Compound; Space group; Case; Theory; Calculated minimum vertical band gap [eV]
Cu2ZnGeTe4; I-4, No. 82; +0.5% [001] uniaxial strain; HSE12; 1.004
AlBiO3; C2/m; -; DD-RSH-CAM; 5.053
Sn5SSe3Te; I4mm, No. 107; -; HSE06; 0.273
BaMn2O8 (barium manganese oxide); P-3m1, No. 164; -; rVV10; 1.500